DFT-PBEsol run on Na4Pt2S2TeSe in Cm (remark: without LO-TO splitting) finished: highest phonon wavenumber at q = 0 (without LO–TO splitting) = 321 cm^-1